crystal  space group  system  functional  result
Y4Co4Ga  C2/m  compare: mixture  LDA  volume in the local-density approximation 17.63 A^3/atom; E$_{form}$ calculated within the LDA -0.363 eV per atom; maximum atomic moment m$_{max}$ within the LDA 0.00 μ_B
Nb$_{4}$CoSi  P4/mcc  compare: mixture  LDA  volume in the local-density approximation 15.28 A^3/atom; E$_{form}$ calculated within the LDA -0.391 eV per atom